1. trigonal Sb2B3N3Te2S [P321]: r²SCAN+rVV10 shear modulus 30 GPa, Young's modulus 77 GPa